DFT results

Task: estimate the HSE06 on r2SCAN geometries result for an In atom (bonded to 6 O; to 5 O without the defect; 3.39 Å from the defect) at interstitial H (charge +1; as a hydroxyl; nearest metals Ga at 2.4 Å, Zn at 2.5 Å, Zn at 2.7 Å, Zn at 2.8 Å and Ga at 2.9 Å) in amorphous InGaZnO4 (remark: such values missed their lab check, which had only other elements; a learned potential made the glass; includes a lasting rearrangement of the glass).
Answer: indium-115 quadrupolar coupling C_Q 271 MHz